Calculated properties

Within HSE06, wurtzite ZnO with Y on 12.5% of the cation sites and compensating vacancies on 6.25% of the cation sites (stress-free, one quasi-random Zn39Y6O48 cell, single domain) (remark: the same calculation in r2SCAN+rVV10 missed its lab check) is found to have a piezoelectric strain coefficient d<sub>33</sub> of 12.1 pm/V, a piezoelectric strain coefficient d<sub>31</sub> of -4.8 pm/V, a piezoelectric strain coefficient d<sub>15</sub> of -9.5 pm/V and an effective thin-film piezoelectric constant d33,f, clamped in plane, along c of 7.81 pm/V. an O vacancy with added H and F near the interface of monoclinic HfO2(001) on amorphous SiO2 (0.2 Å into the monoclinic HfO2 from interface 1) was studied in HISS (remark: one site in one model; includes a wider rearrangement of the stack; the same calculation in HSE06 missed its lab check), where its E(+2/0) − E<sub>v</sub>, m-HfO<sub>2</sub> equals 3.82 eV. An In atom (with a share of the trapped electrons; neighbours O at 2.05, 2.13 and 2.18 Å; nearest metal Ga at 2.58 Å; 2.48 Å from the defect) at an O vacancy holding one H (charge -1; as H on metal; the missing O was bonded to 3 In; nearest metals In at 1.8 Å, In at 2.3 Å, In at 2.5 Å, Zn at 2.9 Å and Ga at 3.0 Å) in a-In–Ga–Zn–O with cation ratio In:Ga:Zn = 2:3:1 was studied in r²SCAN (remark: a learned potential made the glass; metals trap two of the electrons, and in HSE06 such forms are almost never as stable as charge +1), where its increase in s-electron count within the atomic sphere relative to the same atom without the defect equals 0.21. a substrate-free ZrO<sub>2</sub> film 6 cation layers thick, cut parallel to the (010) plane of the monoclinic P21/c crystal (with 2 H2O taken up on each face per 27 Å² cell) was studied in r²SCAN+rVV10 (remark: not checked against measurements), where its surface stress f along the 5.13 Å cell axis (f > 0 for tension) equals 0.50 N/m, its surface stress component perpendicular to the 5.13 Å axis (positive in tension) equals -1.66 N/m and its shear surface stress abs(f<sub>12</sub>) (axis 1 along the 5.13 Å lattice vector) equals 0.74 N/m. the aqueous conversion of [CoBr(H2O)5]²⁺ (octahedral, singlet) to [CoBr(H2O)5]²⁺ (octahedral, quintet) was studied in LC-ωPBE-D3(BJ)/SMD//B3LYP-D4 with no outer waters (remark: not checked against measurements; a species may have a lower form), where its ΔG° at 25 °C equals 32.3 kJ mol⁻¹. Within r²SCAN, an In atom (bonded to 5 O; to 6 O without the defect; 2.88 Å from the defect) at interstitial H (charge -1; as a hydroxyl; nearest metals Zn at 2.2 Å, Zn at 2.5 Å, Zn at 2.6 Å, In at 2.8 Å and In at 2.9 Å) in amorphous In-Zn oxide (In:Zn = 1:2) (remark: such values missed their lab check, which had only other elements; a learned potential made the glass; it may ionize in a larger cell; metals trap two of the electrons, and in HSE06 such forms are almost never as stable as charge +1) is found to have a ¹¹⁵In C_Q of -232 MHz and an EFG tensor asymmetry of 0.40. A substitutional lithium impurity at the beryllium site (Li<sub>Be</sub>) in wurtzite BeO [P6<sub>3</sub>mc, #186] (net spin 1 μB at charge 0 and 0 μB at charge -1) was studied in DD-r²SCAN (remark: such values missed their lab check), where its vertical photoluminescence energy for electron capture at charge 0 equals 7.92 eV, its vertical photoionization energy for electron emission from charge state -1 equals 11.14 eV, its vertical transition energy for radiative hole capture, initial charge state -1 equals 0.58 eV and its vertical optical ionization energy, hole to the valence band, initial charge state 0 equals 3.79 eV. Within r²SCAN, a germanium–fluorine defect pair (Ge<sub>Ga</sub>–F<sub>N</sub>) in hexagonal GaN (in its lowest form at each charge) (remark: the pair may not be bound; not checked against measurements) is found to have a trace of the relaxation volume tensor for q = +3, E<sub>F</sub> at the VBM of 9.2 Å^3, a charge-state +3 relaxation volume, Fermi level pinned to the conduction band edge of 26.3 Å^3, a biaxial strain coefficient of the formation energy ((001) plane, tensile strain positive) in charge state +3, Fermi energy at the valence-band maximum of -271 meV/%, a strain sensitivity of the defect formation energy under [100] uniaxial tensile stress, signed minimum over orientations (q = +3, Fermi level at VBM) of -94 meV/% and a maximum strain derivative of the defect formation energy over orientations, uniaxial tension along [100], charge state +3, Fermi level at the VBM of -87 meV/%. Cleavage on the (10-10) plane of HfB2 [P6/mmm] (AlB2-type structure, cut between atomic planes 0.91 Å apart, with Hf outermost on one side and B on the other) was studied in r²SCAN (remark: r2SCAN probably overstates the clean faces' magnetism), where its tensile stress across the cleavage plane when rigidly opened by 1.05 Å equals 44.1 GPa, its tensile stress across the cleavage plane when rigidly opened by 1.4 Å equals 28.6 GPa, its tensile stress across the cleavage plane when rigidly opened by 1.9 Å equals 19.3 GPa, its tensile stress across the cleavage plane when rigidly opened by 2.6 Å equals 11.9 GPa and its tensile stress across the cleavage plane when rigidly opened by 3.6 Å equals 4.68 GPa. the reaction Hf(CH3)2Cp2* → Hf(cyclo[CCHCHCHCH])(CH3)2(Cp)* + H* on Hf/N-terminated HfN(100) was studied in optB88-vdW//rev-vdW-DF2 (remark: this method puts whole depositions too far uphill; an adsorbed state has a lower form, perhaps behind a barrier), where its ΔE<sub>r</sub> (each adsorbed species calculated separately) equals -1.91 eV. Within r²SCAN-D4/SMD//B3LYP-D4, Si–Ge oxidation by HO<sub>2</sub>⁻(aq) in SiGe modeled as the Si(OH)F<sub>2</sub>-GeH<sub>3</sub> cluster (3 further explicit waters, etchant at 1 mol/L, multistep oxidation) (remark: this method missed its lab check; the change with temperature is unreliable; another of the molecules may react from a side branch more easily; rough, as its top isn't a saddle; ωB97M-V's barriers for Ge and SiGe are far above those from measured etch rates) is found to have a base-10 logarithm of the per-bond Eyring rate in s⁻¹ at 80 °C and an etchant concentration of 1 mol L⁻¹ of 6.4. A Ga atom (neighbours O at 1.82, 1.82, 1.88 and 1.88 Å; nearest metal Ga at 3.03 Å; 3.62 Å from the defect) at an O vacancy holding two H (charge +1; as two H on metals; the missing O was bonded to 2 Ga and 1 Zn; nearest metals Ga at 1.8 Å, Ga at 2.2 Å, Zn at 2.3 Å, Ga at 2.9 Å and Ga at 3.2 Å) in amorphous GaZnO_x (Ga/Zn = 5/1) was studied in LAK on r²SCAN geometries (remark: a learned potential made the glass; the structure isn't a minimum in HSE06; the isotropic part lacks core polarization; this form is never the stable one in HSE06), where its ⁶⁹Ga isotropic hyperfine coupling constant equals -11.0 MHz, its smallest-magnitude principal value of the ⁶⁹Ga hyperfine tensor equals -10.1 MHz, its gallium-69 principal hyperfine parameter A of intermediate magnitude equals -11.1 MHz and its ⁶⁹Ga HFC tensor principal value of greatest magnitude equals -11.8 MHz. Vacancy-assisted iridium migration in ZrC [Fm-3m, #225] (on C's site, paired with a vacancy of C) was studied in r²SCAN (remark: this method missed its lab check), where its diffusion activation energy at constant vacancy concentration equals 2.45 eV. Within DD-PBE0 on HSE06 geometries, a substitutional gold impurity at the gallium site (Au<sub>Ga</sub>) in zincblende GaP [F-43m, #216] (charge +1, spin 3/2, about Td symmetry, nucleus: Ga with 4 P at 2.36 Å, 9.44 Å from the atom with the most spin, mean of 4 alike) (remark: the ground state is unsure; the isotropic part lacks core polarization) is found to have an isotropic hf interaction constant a of ⁶⁹Ga of -1.20 MHz and a ⁶⁹Ga anisotropic hyperfine parameter b (A∥ = a + 2b) of 0.03 MHz. Within a mean-field microkinetic model on rev-vdW-DF2 (worse than guessing on published processes), thermal ALD of MoSi<sub>2</sub> on Si-terminated hexagonal MoSi<sub>2</sub>(10-11) from Mo(PF<sub>3</sub>)<sub>6</sub>, then Si<sub>2</sub>Cl<sub>6</sub>, then H<sub>2</sub> (doses: 10 Pa for 2 s then 100 Pa for 10 s then 100 Pa for 10 s, with 5 s purges) (remark: this model missed its lab check; no growth of MoSi2; that may be false, as this functional puts deposition too far uphill) is found to have a net Mo growth per cycle at 100 °C of 0.00 atoms/nm², a net Si growth per cycle at 100 °C of 0.00 atoms/nm², a net Mo growth per cycle at 200 °C of 0.00 atoms/nm², a net Si growth per cycle at 200 °C of 0.00 atoms/nm², a net Mo growth per cycle at 300 °C of 0.00 atoms/nm² and a net Si growth per cycle at 300 °C of 0.00 atoms/nm². Within PBEsol ΔSCF on r²SCAN+rVV10 geometries, an Ir atom (bonded to 5 C, and to O and 3 Ir of the surface) of intact adsorbed (1,3-cyclohexadiene)(methylcyclopentadienyl)iridium on Ir(111), with a quarter layer of O in fcc hollows (2×2) (coverage 0.98 per nm²) (remark: not checked against measurements; partly dissociated, with a bond stretched by over 18%; a bond of the surface opens; less sure for a transition metal in a compound) is found to have a core-level Ir 4f7/2 binding-energy shift (relative to Ir bonded to 9 C in gaseous Ir(MeCp)(chd), after adding the adsorbate-free surface's work function) of 0.23 eV. Cu migration along the fcc Al Σ11 (332)[1-10] symmetric tilt GB was studied in r²SCAN (remark: this method missed its lab check), where its segregation energy referenced to the solute's lowest-energy site in bulk Al (negative values favor segregation) equals -0.46 eV. Within optB86b-vdW, CdCl<sub>2</sub> stacked on HfSe<sub>2</sub> in parallel orientation, AbC CaB registry (sites lettered from the bottom, anions in capitals, strained to a common lattice) (remark: not checked against measurements) is found to have an electrostatic potential step Δφ across the slab (vacuum above minus below) of 76.9 mV. Within LDA, anatase TiO2 with 1 P for Ti and 1 N for O in 16 formula units (lowest arrangement found, stress-free, space group P1, the ideal anatase cell's axes a ≤ b, single domain at 0 K and fixed strain) (remark: the same calculation in r2SCAN+rVV10 missed its lab check; the cell is polar, so this may be a frozen ferroelectric's response) is found to have an avg. static dielectric constant κ of 38.0, a static dielectric tensor component ε<sub>aa</sub> of 44.9, a total (electronic + ionic) dielectric constant along b of 44.8 and a static dielectric tensor component ε<sub>cc</sub> of 24.3. the aqueous oxidation of the Si-Si bond of Si(OH)-Si at a corner of a ten-atom cage cut from silicon and capped with H, as on a (111) face (a cluster model of silicon) by H2SO5 (3 further explicit waters, etchant at 1 mol/L, its parts already together, multistep oxidation) was studied in ωB97M-V/SMD//B3LYP-D4 (remark: this method missed its lab check; the change with temperature is unreliable), where its largest free energy barrier at 80 °C measured from the reactants or any preceding minimum equals 106.6 kJ mol⁻¹, its log10(k<sub>Eyring</sub>/s⁻¹) per bond at 80 °C with 1 mol/L pre-associated etchant equals -2.9, its largest free energy barrier at 130 °C measured from the reactants or any preceding minimum equals 116.5 kJ mol⁻¹ and its log10(k<sub>Eyring</sub>/s⁻¹) per bond at 130 °C with 1 mol/L pre-associated etchant equals -2.2. A substitutional cobalt impurity at the tin site (Co<sub>Sn</sub>) in tetragonal rutile SnO<sub>2</sub> (neutral, 1 unpaired electron, 1e20 defects/cm³, 300 K, relaxation-time approximation) was studied in r²SCAN + T-matrix and Boltzmann transport (remark: this method missed its lab check; leaves out scattering by the defect's spin or reorientation), where its vibrational frequency below which modes carry 50% of the phonon heat flux equals 2.7 THz and its MFP below which phonons contribute 50% of the lattice thermal conductivity equals 90 nm. Within DD-PBE0 on HSE06 geometries, a substitutional mercury impurity at the silicon site (Hg<sub>Si</sub>) in β-Si<sub>3</sub>N<sub>4</sub> (charge -1, spin 1/2, about Cs symmetry, nucleus: N with 2 Si at 1.66 Å and 1 Hg at 2.07 Å, 3.19 Å from the atom with the most spin) is found to have an a<sub>iso</sub>(¹⁴N) of 13.8 MHz, a ¹⁴N anisotropic hyperfine constant b (A∥ = a + 2b) of 5.18 MHz, a C<sub>Q</sub>(¹⁴N) of -2.20 MHz and a spin density integrated over the atom's Voronoi cell of 0.098 electrons. The reaction CH3* → CH2* + H* (decomposition of an adsorbed fragment; the group's H moves to a surface As atom that is bonded to its site, and its C atom bonds to a surface In atom that is two bonds from its site) at two bonded surface atoms (In-CH3 and As-H) on otherwise clean InAs(110) surface (1.57 nm² cell) was studied in RPBE//r²SCAN+rVV10 (remark: r2SCAN+rVV10 missed its lab check on barriers), where its forward reaction barrier, E<sub>a</sub>,fwd equals 3.27 eV and its reverse barrier height E<sub>b</sub>,rev equals 1.38 eV. A substitutional selenium impurity at the oxygen site (Se<sub>O</sub>) in cubic In<sub>2</sub>O<sub>3</sub> (net spin 0 μB at charge +2 and 1 μB at charge +1) was studied in r²SCAN (remark: one charge is never the lowest (negative U)), where its mass-weighted structural difference ΔQ = (Σ m<sub>i</sub> ΔR_i²)^½ between charge states +2 and +1 equals 5.48 amu^½ Å and its peak atomic displacement for the +2/+1 charge-state pair equals 0.37 Å.